Relaxed structures from a DFT study of these cases:
- an O vacancy with added NH near the interface of amorphous Al2O3 on amorphous In3GaZn2O8
- an O vacancy near the interface of amorphous Al2O3 on amorphous In3GaZn2O8

They can include metastable forms and reference structures, such as a clean host or a free molecule. Learned potentials proposed many of the starting structures, and made any amorphous part.

A periodic cell (Al52Ga10HIn30NO157Zn20, charge +6), relaxed in HSE06:
271
Lattice="11 0 0 0 11 0 0 0 26.1985" pbc="T T T"
O 0.347 9.995 0.286
In 8.332 3.435 0.449
O 5.536 7.143 0.408
O 7.619 9.411 0.375
In 2.659 3.79 0.61
Zn 3.61 0.346 0.708
Zn 6.856 0.15 0.764
O 9.131 5.191 1.045
Ga 5.854 5.318 0.969
O 6.153 3.243 1.132
In 0.026 6.014 1.101
In 3.522 7.424 1.089
O 1.387 7.635 1.168
In 9.469 9.039 1.201
O 3.984 5.206 1.387
Zn 0.161 2.462 1.621
O 3.33 9.683 1.733
O 9.31 2.274 1.838
O 3.398 2.052 1.901
Zn 1.406 9.623 1.982
O 1.066 4.145 2.203
O 5.89 0.113 2.503
O 9.814 7.412 2.519
O 0.92 0.833 2.6
In 5.524 2.152 2.747
O 6.614 5.718 2.745
Zn 8.606 5.745 2.833
O 9.038 10.403 2.787
O 4.068 7.291 3.114
Zn 4.349 5.162 3.347
Ga 2.433 1.565 3.42
In 4.502 9.467 3.444
Ga 10.501 0.1 3.631
Zn 9.079 2.659 3.693
O 0.46 9.45 3.778
O 7.327 1.904 3.966
O 4.851 3.448 4.2
O 9.635 4.478 4.15
O 6.314 8.934 4.19
In 0.793 4.485 4.26
Ga 10.349 7.869 4.317
In 7.425 10.689 4.256
O 3.357 0.234 4.367
Zn 2.588 7.139 4.387
O 0.709 6.6 4.491
In 6.543 6.915 4.587
O 2.846 5.243 4.723
O 1.837 2.64 4.816
O 10.234 1.423 4.874
O 8.665 7.151 5.012
Zn 1.851 9.931 5.11
O 3.301 8.714 5.256
In 6.522 2.748 5.669
O 6.939 4.85 5.693
O 8.812 10.168 5.828
Zn 4.411 0.427 6.01
O 6.39 0.48 6.048
In 3.38 3.791 5.973
In 9.005 5.013 6.107
O 10.811 8.266 6.284
O 5.434 6.954 6.361
Zn 1.246 1.607 6.465
O 4.659 2.312 6.599
Zn 0.7 6.545 6.637
O 0.114 4.708 6.713
O 1.165 10.696 6.686
In 9.417 0.903 6.773
O 8.363 2.833 6.876
In 8.79 8.368 6.99
In 4.065 8.21 7.167
Zn 6.015 5.405 7.332
O 2.214 2.939 7.571
O 8.955 6.373 7.664
O 1.982 7.61 7.703
Ga 0.763 9.19 7.734
O 4.352 10.305 7.661
O 4.246 4.715 8.037
O 10.943 1.612 8.136
O 7.094 8.854 8.124
In 6.449 10.848 8.095
In 0.381 3.639 8.543
O 8.395 0.599 8.643
In 4.09 2.601 8.582
O 10.115 9.163 8.759
In 7.819 2.79 8.923
O 5.941 1.75 9.075
O 6.781 4.721 9.06
Zn 8.525 5.629 9.344
O 4.299 7.943 9.343
O 1.706 9.716 9.349
Zn 1.089 0.599 9.423
O 9.528 3.92 9.731
Zn 2.222 7.501 9.673
In 3.705 10.156 9.722
O 2.946 1.249 9.903
In 4.764 5.305 9.979
In 6.504 8.219 9.962
O 1.516 3.877 10.329
Ga 10.033 8.159 10.294
O 5.79 10.213 10.275
In 9.243 0.205 10.475
O 0.46 7.046 10.525
O 8.425 7.222 10.507
O 4.44 3.363 10.719
O 7.968 1.867 11.003
O 0.098 0.916 11.122
Zn 5.946 1.993 11.076
Ga 2.738 2.731 11.062
O 3.048 6.211 11.151
O 5.931 6.542 11.189
O 9.642 9.483 11.613
In 1.09 5.466 11.686
In 9.234 3.222 11.887
O 3.443 9.538 11.855
In 4.375 7.604 12.1
Zn 5.322 10.45 12.237
Zn 7.72 6.456 12.251
O 5.304 1.272 12.75
O 2.218 1.849 12.682
O 10.826 4.178 12.659
O 6.014 8.765 12.722
O 7.883 4.599 12.757
Ga 0.427 0.964 12.963
O 2.956 3.82 13.173
O 9.832 1.661 13.411
Ga 9.754 8.882 13.378
In 2.295 9.286 13.544
O 8.412 7.642 13.643
N 2.464 2.706 13.744
O 0.474 8.234 13.692
O 3.453 7.422 13.932
Zn 3.134 5.53 14.138
O 1.121 5.685 14.06
O 1.211 10.916 14.255
Ga 6.05 1.416 14.399
H 3.162 2.28 14.375
Al 0.127 4.253 14.449
O 1.327 2.804 14.467
Al 7.907 4.228 14.47
O 7.493 2.518 14.597
In 6.884 8.764 14.587
O 9.36 9.979 14.83
O 6.447 10.717 15.032
Al 0.659 7.092 15.05
O 9.524 4.3 15.171
In 9.131 1.164 15.307
O 7.235 5.605 15.414
O 2.962 9.368 15.544
O 4.009 5.775 15.883
O 10.148 7.34 15.893
O 5.569 7.702 15.932
Al 3.617 7.7 15.95
O 5.223 1.627 16.058
Al 1.752 10.54 16.098
O 1.932 6.927 16.209
Al 8.613 6.512 16.297
Al 9.715 9.081 16.344
O 2.994 3.525 16.385
O 0.674 4.397 16.446
Al 5.706 5.834 16.409
O 10.553 2.163 16.533
O 8.053 8.288 16.631
O 2.121 1.087 16.744
Al 1.358 2.641 16.67
Al 2.373 5.205 16.72
Al 6.221 0.281 16.85
O 8.086 0.329 16.918
O 0.295 9.763 16.862
Al 4.505 2.898 17.068
Al 9.852 3.783 17.089
O 5.722 4.192 17.23
O 8.195 2.994 17.546
O 8.935 5.318 17.541
Al 6.447 8.25 17.535
O 5.489 9.807 17.479
O 6.639 6.403 17.899
O 3.852 7.736 17.887
Al 7.322 4.467 18.03
O 2.611 10.231 18.169
Al 8.055 1.434 18.305
Al 4.08 9.386 18.449
O 4.056 2.091 18.537
O 2.463 5.323 18.459
O 6.375 1.054 18.611
O 1.429 2.641 18.601
Al 0.883 9.626 18.621
Al 2.531 1.062 18.726
O 10.284 3.586 18.994
Al 2.753 6.954 19.079
O 1.363 8.012 19.179
O 10.183 9.139 19.194
Al 1.154 4.382 19.286
O 6.78 8.46 19.26
O 0.815 0.284 19.421
O 9.316 0.986 19.424
Al 10.882 1.917 19.432
O 0.106 5.781 19.52
Al 7.224 6.758 19.692
O 7.54 4.712 19.783
Al 5.084 1.537 19.912
Al 9.46 5.063 19.879
Al 10.674 7.479 19.912
O 8.943 6.826 19.958
O 4.515 9.357 20.165
Al 9.444 10.368 20.205
O 3.358 0.776 20.428
Al 6.298 9.695 20.484
O 3.501 6.708 20.672
O 5.922 2.833 20.944
O 1.916 4.235 20.929
O 6.001 6.31 20.894
O 7.974 10.029 20.994
O 5.835 0.378 21.127
O 0.47 1.946 21.14
Al 6.198 4.574 21.3
Al 0.919 0.217 21.368
O 1.913 9.754 21.434
Al 3.635 10.267 21.465
O 9.829 4.641 21.571
O 0.085 7.458 21.644
Al 2.95 5.429 21.735
O 10.355 10.481 21.679
Al 4.924 7.451 21.77
Al 1.373 3.034 22.102
O 6.186 8.74 22.055
Al 6.606 1.653 22.205
O 4.382 4.532 22.304
Al 1.633 8.144 22.384
Al 0.062 5.759 22.483
O 3.548 8.441 22.585
O 8.221 2.31 22.678
Al 7.633 9.558 22.664
O 7.202 4.827 22.808
O 1.839 6.298 22.788
O 2.74 2.37 23.028
Al 8.86 4.117 22.98
O 4.026 10.931 23.174
O 1.006 0.407 23.297
O 0.589 4.007 23.277
Al 10.497 10.045 23.376
O 7.108 0.087 23.501
Al 4.175 3.261 23.496
O 9.04 8.915 23.497
O 5.105 6.748 23.57
O 5.597 2.201 23.653
O 9.772 5.861 23.733
Al 2.628 0.771 23.797
O 0.749 8.827 23.887
Al 6.514 5.819 24.118
Al 8.585 1.504 24.24
Al 4.146 8.115 24.214
Al 5.456 10.962 24.26
Al 9.257 7.372 24.4
O 9.886 0.321 24.573
O 9.373 3.328 24.631
O 7.535 7.144 24.78
O 5.423 9.235 24.826
Al 0.122 3.718 24.915
O 4.051 3.327 25.278
Al 0.53 0.531 25.415
O 6.462 4.638 25.448
O 2.84 8.037 25.358
O 2.339 0.439 25.466
O 7.502 1.774 25.647
Al 5.757 2.624 25.567
Al 1.038 8.401 25.629
O 5.227 0.786 25.848
O 10.284 7.673 25.831
Al 6.581 8.265 25.777
O 0.529 2.257 25.88
O 1.06 4.866 25.864

A periodic cell (Al52Ga10HIn30NO157Zn20, charge +5, net moment 1 μB), relaxed in HSE06:
271
Lattice="11 0 0 0 11 0 0 0 26.1985" pbc="T T T"
O 0.301 10.022 0.209
O 7.526 9.437 0.276
In 8.237 3.493 0.373
O 5.44 7.106 0.392
In 2.547 3.711 0.608
Zn 3.605 0.287 0.71
Zn 6.891 0.204 0.755
O 9.144 5.171 1.017
Ga 5.7 5.265 0.967
O 6.029 3.225 1.121
In 3.432 7.417 1.082
In 9.384 9.089 1.064
O 1.303 7.688 1.151
O 3.838 5.182 1.372
In 0.02 6.024 1.356
Zn 0.05 2.397 1.575
O 9.188 2.219 1.682
O 3.264 9.64 1.72
O 3.312 1.997 1.877
Zn 1.326 9.674 1.925
O 1.028 3.931 2.273
O 5.849 0.096 2.43
O 9.419 7.482 2.4
O 0.841 0.746 2.515
O 8.842 10.479 2.59
In 5.355 2.109 2.716
O 6.432 5.69 2.737
Zn 8.382 5.746 2.699
O 3.948 7.237 3.126
Zn 4.145 5.164 3.341
Ga 2.325 1.469 3.382
Ga 10.322 0.089 3.462
Zn 8.882 2.705 3.489
In 4.272 9.43 3.521
O 0.538 6.491 3.611
O 0.223 9.423 3.62
O 7.161 1.959 3.915
O 9.375 4.498 4.011
Ga 10.19 7.732 4.08
In 7.25 10.667 4.092
O 4.688 3.465 4.173
Zn 2.312 7.067 4.211
O 3.485 0.308 4.263
In 0.579 4.435 4.267
O 6.096 8.923 4.281
O 10.045 1.468 4.616
In 6.35 6.886 4.598
O 1.7 2.474 4.813
O 2.635 5.233 4.766
O 8.496 7.108 4.996
O 2.963 8.639 5.185
Zn 1.211 9.447 5.301
In 6.358 2.887 5.565
O 8.749 10.165 5.608
O 6.783 4.982 5.743
O 6.314 0.508 5.95
In 3.137 3.647 5.854
O 10.825 8.101 5.894
Zn 4.312 0.466 5.973
In 8.915 5.036 6.016
O 0.049 4.779 6.304
In 9.092 1.064 6.423
Zn 1.129 1.473 6.447
O 5.197 6.942 6.403
O 4.571 2.372 6.591
In 8.832 8.386 6.749
O 8.155 2.98 6.777
O 1.421 10.582 6.801
Zn 0.372 6.543 6.992
In 3.847 8.257 7.073
Zn 5.811 5.424 7.401
O 2.106 2.852 7.604
O 9.346 6.462 7.629
O 4.316 10.287 7.624
O 10.649 1.533 7.691
O 1.823 7.747 7.854
In 6.421 10.721 7.886
O 7.206 8.762 8.016
Ga 0.988 9.458 8.138
O 8.217 0.629 8.323
O 4.233 4.668 8.396
In 4 2.579 8.567
O 10.228 9.306 8.785
In 7.745 2.819 8.862
In 0.387 3.026 8.891
O 6.873 4.845 9.047
O 5.88 1.844 9.134
Zn 8.702 5.635 9.235
O 4.341 8.068 9.395
O 9.546 3.864 9.629
In 9.535 0.171 9.82
Zn 2.402 7.492 9.771
O 1.842 9.696 9.796
In 3.916 10.186 9.789
O 3.178 1.205 9.946
In 6.607 8.185 9.882
O 6.01 10.23 10.148
In 4.96 5.173 10.223
O 1.793 3.8 10.341
Ga 10.153 8.181 10.312
O 0.548 7.016 10.439
O 8.548 7.252 10.426
O 10.97 1.488 10.46
Zn 1.373 0.244 10.822
O 8.194 1.614 10.784
Zn 6.369 1.048 10.884
Ga 2.748 2.513 11.219
O 3.194 6.228 11.25
O 6.055 6.599 11.238
O 4.385 3.435 11.385
In 1.217 5.437 11.543
O 9.997 9.631 11.494
In 9.448 2.906 11.741
H 4.997 2.812 11.836
O 3.615 9.678 12.041
Zn 7.93 6.405 12.18
In 4.504 7.69 12.169
O 2.075 1.295 12.369
O 10.934 4.114 12.423
O 8.026 4.489 12.551
O 5.563 1.355 12.67
O 6.155 8.806 12.79
Zn 5.283 10.469 12.9
Ga 9.912 9.024 13.264
O 10.098 1.649 13.449
O 8.627 7.689 13.479
O 0.617 8.333 13.656
In 2.4 9.447 13.716
Ga 0.906 1.466 13.761
O 3.973 3.77 13.921
O 1.172 5.689 13.903
O 3.548 7.555 13.978
N 5.088 3.755 14.141
Al 0.14 4.242 14.159
Al 8.013 4.255 14.278
Zn 3.06 5.75 14.305
Ga 6.192 1.553 14.415
O 7.71 2.551 14.586
In 7.13 8.752 14.626
O 1.309 10.937 14.642
O 1.208 2.992 14.722
O 9.415 9.978 14.797
O 9.631 4.731 14.92
Al 0.723 7.112 14.933
O 6.351 10.732 14.883
In 9.242 1.151 15.317
O 7.295 5.595 15.267
O 3.079 9.383 15.703
O 10.239 7.335 15.808
O 5.678 7.711 15.928
O 4.091 5.831 15.956
Al 8.928 6.154 15.967
Al 3.738 7.722 16.018
O 5.295 1.688 16.053
O 1.977 6.86 16.105
Al 9.791 9.034 16.316
Al 5.823 5.862 16.374
Al 1.872 10.538 16.369
O 3.013 3.607 16.485
O 10.512 2.207 16.614
Al 1.355 2.727 16.597
O 8.121 8.383 16.573
Al 6.2 0.291 16.828
O 8.03 0.381 16.837
O 2.104 1.17 16.903
Al 2.391 5.234 16.87
O 0.677 4.428 17.004
O 0.312 9.73 16.962
Al 4.529 2.94 17.091
O 5.796 4.2 17.169
Al 9.925 3.719 17.406
O 5.515 9.796 17.438
O 8.952 5.254 17.456
Al 6.568 8.256 17.51
O 8.206 2.976 17.669
O 6.673 6.4 17.912
O 3.848 7.762 17.914
Al 7.352 4.483 18.041
O 2.6 10.244 18.189
Al 8.047 1.385 18.316
Al 4.108 9.417 18.428
O 6.369 0.984 18.627
O 4.095 2.136 18.558
O 2.555 5.384 18.59
Al 0.863 9.619 18.727
Al 2.522 1.153 18.785
O 1.411 2.634 18.79
O 10.213 3.539 19.198
Al 1.144 4.412 19.233
Al 2.804 7.011 19.162
O 1.379 8.012 19.251
O 6.803 8.475 19.254
O 10.184 9.106 19.283
O 9.316 0.93 19.428
O 0.806 0.263 19.532
O 0.046 5.774 19.495
Al 10.883 1.895 19.559
Al 7.219 6.761 19.697
O 7.545 4.728 19.803
Al 5.095 1.533 19.92
Al 9.444 5.06 20.007
O 8.923 6.818 20.047
Al 10.662 7.452 19.955
O 4.51 9.383 20.148
Al 9.437 10.345 20.255
O 3.384 0.792 20.425
Al 6.292 9.7 20.483
O 3.51 6.744 20.749
O 5.922 2.836 20.941
O 5.991 6.316 20.901
O 1.83 4.3 20.97
O 7.955 10.029 21.024
O 5.827 0.378 21.148
O 0.409 1.923 21.278
Al 6.175 4.578 21.304
Al 0.878 0.207 21.468
O 1.91 9.778 21.482
Al 3.635 10.286 21.468
O 9.845 4.63 21.663
O 0.1 7.416 21.675
O 10.323 10.456 21.747
Al 2.922 5.444 21.764
Al 4.917 7.445 21.805
Al 1.329 3.079 22.137
O 6.161 8.739 22.057
Al 6.568 1.661 22.223
O 4.357 4.528 22.291
Al 1.63 8.15 22.413
Al 0.082 5.755 22.57
O 3.54 8.463 22.601
O 8.185 2.307 22.687
Al 7.594 9.555 22.683
O 7.175 4.829 22.819
O 1.862 6.323 22.862
O 2.709 2.363 23.005
Al 8.822 4.109 23.014
O 4.014 10.95 23.172
O 0.984 0.386 23.393
O 0.631 4.058 23.366
Al 10.428 10 23.434
O 7.066 0.077 23.522
Al 4.13 3.268 23.488
O 8.98 8.883 23.517
O 5.562 2.237 23.646
O 5.063 6.725 23.577
Al 2.629 0.786 23.819
O 9.754 5.846 23.791
O 0.705 8.806 23.883
Al 6.468 5.801 24.13
Al 8.537 1.493 24.243
Al 4.08 8.074 24.226
Al 5.42 10.912 24.275
Al 9.196 7.346 24.434
O 9.826 0.319 24.578
O 9.341 3.328 24.631
O 7.473 7.119 24.801
O 5.343 9.199 24.824
Al 0.064 3.799 24.978
Al 0.526 0.556 25.348
O 3.984 3.328 25.267
O 2.769 8.006 25.349
O 2.341 0.473 25.488
O 6.421 4.625 25.461
O 7.433 1.79 25.622
Al 5.677 2.591 25.556
Al 0.964 8.377 25.624
O 5.183 0.77 25.828
O 0.528 2.286 25.845
O 10.218 7.705 25.824
Al 6.495 8.238 25.78
O 0.968 4.914 25.995

A periodic cell (Al52Ga10HIn30NO157Zn20, charge +5, net moment 1 μB), relaxed in HSE06:
271
Lattice="11 0 0 0 11 0 0 0 26.1985" pbc="T T T"
O 0.287 10.025 0.196
O 7.511 9.436 0.261
In 8.244 3.485 0.361
O 5.45 7.099 0.383
In 2.541 3.73 0.587
Zn 3.58 0.32 0.687
Zn 6.871 0.189 0.775
O 9.121 5.176 1.017
Ga 5.697 5.26 0.961
In 3.436 7.425 1.046
O 6.025 3.221 1.13
O 1.299 7.685 1.134
In 9.361 9.087 1.062
In 0.002 6.025 1.327
O 3.834 5.19 1.358
Zn 0.045 2.431 1.558
O 9.186 2.23 1.706
O 3.24 9.671 1.688
O 3.302 2.018 1.872
Zn 1.307 9.674 1.907
O 1.001 3.98 2.249
O 9.345 7.498 2.414
O 5.828 0.084 2.46
O 0.834 0.771 2.501
O 8.786 10.493 2.585
In 5.339 2.113 2.736
Zn 8.353 5.743 2.697
O 6.401 5.695 2.763
O 3.944 7.27 3.084
Zn 4.169 5.205 3.33
Ga 10.287 0.129 3.4
Ga 2.32 1.478 3.377
Zn 8.848 2.711 3.51
In 4.287 9.488 3.46
O 0.48 6.517 3.584
O 0.159 9.444 3.574
O 7.129 1.95 3.956
O 9.333 4.509 4.023
Zn 2.266 7.092 4.086
Ga 10.128 7.753 4.086
In 7.231 10.666 4.149
O 4.693 3.499 4.179
In 0.557 4.468 4.245
O 3.524 0.371 4.271
O 6.047 8.933 4.346
O 10.01 1.451 4.614
In 6.346 6.892 4.643
O 2.628 5.283 4.739
O 1.684 2.512 4.784
O 2.879 8.699 5.037
O 8.469 7.126 5.051
Zn 1.13 9.501 5.253
In 6.354 2.912 5.605
O 8.695 10.151 5.686
In 3.136 3.675 5.806
O 6.759 5.011 5.83
O 10.795 8.14 5.884
Zn 4.313 0.489 6.02
O 6.29 0.497 6.019
In 8.908 5.043 6.042
O 0.048 4.82 6.268
Zn 1.143 1.542 6.433
In 9.114 1.058 6.453
O 5.168 6.967 6.454
O 4.559 2.42 6.61
O 1.45 10.634 6.739
O 8.172 2.978 6.778
In 8.818 8.385 6.841
Zn 0.374 6.581 6.947
In 3.764 8.315 6.862
Zn 5.797 5.474 7.511
O 2.124 2.93 7.598
O 10.688 1.569 7.678
O 9.383 6.467 7.658
O 4.312 10.194 7.663
O 1.846 7.835 7.791
In 6.444 10.682 7.942
Ga 0.99 9.556 8.101
O 7.26 8.741 8.232
O 8.256 0.616 8.352
In 4.012 2.668 8.6
O 4.276 4.752 8.593
O 10.267 9.294 8.801
In 7.783 2.813 8.874
In 0.426 3.028 8.929
O 5.895 1.861 9.097
O 6.94 4.824 9.097
Zn 8.738 5.64 9.269
O 9.593 3.868 9.646
Zn 2.356 7.641 9.716
O 1.824 9.769 9.765
In 3.926 10.215 9.849
In 9.514 0.154 9.901
O 3.187 1.236 9.942
O 4.214 8.061 9.924
O 6.023 10.315 10.147
In 6.825 8.332 10.229
Ga 10.278 8.176 10.338
O 1.855 3.786 10.375
In 5.128 5.11 10.412
O 10.954 1.497 10.466
O 0.708 7.024 10.496
O 8.706 7.217 10.514
Zn 1.402 0.315 10.815
O 8.192 1.635 10.804
Zn 6.341 1.141 10.894
Ga 2.841 2.528 11.274
O 6.179 6.598 11.33
O 4.541 3.31 11.381
O 10.007 9.617 11.512
In 1.327 5.402 11.615
In 9.479 2.915 11.761
O 3.384 5.915 11.821
H 5.073 2.735 11.996
In 4.501 7.776 12.074
O 3.644 9.843 12.098
Zn 8.018 6.329 12.236
O 2.066 1.324 12.382
O 10.956 4.141 12.468
O 8.06 4.431 12.582
O 6.276 8.879 12.577
O 5.606 1.419 12.732
Zn 5.317 10.506 12.943
Ga 9.948 9.009 13.296
O 10.057 1.575 13.418
O 8.652 7.671 13.503
O 0.658 8.335 13.645
O 3.381 3.679 13.663
In 2.42 9.515 13.729
Ga 0.866 1.466 13.751
Zn 3.294 5.811 13.906
O 1.254 5.686 13.977
O 3.622 7.716 13.966
Al 0.162 4.298 14.212
Al 8.038 4.239 14.317
Ga 6.208 1.534 14.481
N 3.894 3.015 14.454
O 7.705 2.549 14.645
In 7.117 8.711 14.553
O 1.261 10.945 14.655
O 1.092 2.948 14.778
O 9.408 9.951 14.818
O 6.35 10.672 14.818
Al 0.801 7.121 14.941
O 9.633 4.739 14.964
O 7.278 5.583 15.243
In 9.259 1.124 15.324
O 3.096 9.431 15.722
O 4.08 5.792 15.759
O 10.297 7.323 15.795
Al 3.73 7.73 15.937
O 5.688 7.694 15.873
Al 8.89 6.245 15.99
O 5.365 1.613 16.129
O 2.018 6.934 16.148
Al 5.784 5.83 16.307
Al 9.814 8.992 16.315
O 3.026 3.553 16.431
Al 1.861 10.534 16.37
O 8.154 8.228 16.536
Al 1.319 2.697 16.628
O 10.479 2.171 16.677
Al 2.433 5.245 16.735
O 8.039 0.346 16.847
Al 6.228 0.25 16.901
O 2.108 1.156 16.905
O 0.692 4.422 16.977
O 0.313 9.724 16.967
Al 4.55 2.905 17.07
O 5.769 4.194 17.141
Al 9.897 3.735 17.371
O 8.931 5.269 17.449
O 5.539 9.747 17.42
Al 6.565 8.198 17.481
O 8.172 2.979 17.655
O 6.633 6.371 17.886
O 3.895 7.728 17.867
Al 7.324 4.495 18.017
O 2.611 10.23 18.196
Al 8.062 1.389 18.314
Al 4.113 9.382 18.392
O 4.112 2.114 18.546
O 2.592 5.359 18.483
O 6.4 0.926 18.672
O 1.418 2.63 18.747
Al 0.882 9.606 18.724
Al 2.53 1.135 18.774
Al 1.171 4.42 19.15
Al 2.821 6.979 19.092
O 10.206 3.537 19.159
O 1.401 7.992 19.23
O 6.824 8.455 19.226
O 10.197 9.096 19.274
O 9.327 0.928 19.419
O 0.814 0.262 19.511
Al 10.887 1.898 19.522
O 0.068 5.764 19.469
Al 7.225 6.742 19.679
O 7.535 4.723 19.785
Al 5.093 1.516 19.925
Al 10.675 7.439 19.927
Al 9.455 5.047 19.971
O 8.935 6.802 20.01
O 4.519 9.381 20.114
Al 9.441 10.338 20.237
O 3.379 0.796 20.424
Al 6.298 9.692 20.448
O 3.524 6.725 20.693
O 5.925 2.821 20.934
O 1.851 4.29 20.911
O 6.003 6.309 20.892
O 7.953 10.037 21.004
O 5.802 0.358 21.165
O 0.415 1.925 21.244
Al 6.182 4.568 21.284
Al 0.88 0.208 21.44
Al 3.649 10.281 21.448
O 1.914 9.778 21.465
O 9.836 4.629 21.639
Al 2.929 5.437 21.717
O 0.093 7.416 21.652
O 10.326 10.453 21.727
Al 4.919 7.435 21.773
O 6.164 8.731 22.029
Al 1.341 3.084 22.09
Al 6.561 1.649 22.218
O 4.358 4.522 22.273
Al 1.626 8.146 22.381
Al 0.08 5.754 22.539
O 3.543 8.45 22.565
O 8.179 2.295 22.675
Al 7.589 9.554 22.661
O 7.173 4.815 22.808
O 1.866 6.316 22.815
O 2.707 2.361 22.983
Al 8.819 4.092 22.988
O 4.003 10.935 23.172
O 0.635 4.054 23.326
O 0.972 0.383 23.375
Al 10.428 10.001 23.412
O 7.065 0.072 23.52
Al 4.127 3.264 23.474
O 8.977 8.883 23.499
O 5.555 2.224 23.644
O 5.064 6.721 23.561
Al 2.617 0.784 23.795
O 9.771 5.848 23.777
O 0.699 8.796 23.864
Al 6.466 5.791 24.116
Al 8.518 1.475 24.231
Al 4.078 8.073 24.194
Al 5.413 10.912 24.27
Al 9.199 7.345 24.415
O 9.818 0.314 24.563
O 9.336 3.331 24.613
O 7.477 7.11 24.783
O 5.338 9.193 24.806
Al 0.062 3.803 24.939
Al 0.51 0.564 25.33
O 3.98 3.326 25.257
O 2.766 8.009 25.324
O 2.324 0.49 25.467
O 6.415 4.615 25.454
O 7.432 1.787 25.622
Al 5.675 2.592 25.554
Al 0.955 8.379 25.607
O 5.183 0.767 25.832
O 0.507 2.294 25.831
O 10.207 7.703 25.822
Al 6.495 8.231 25.755
O 0.961 4.918 25.963
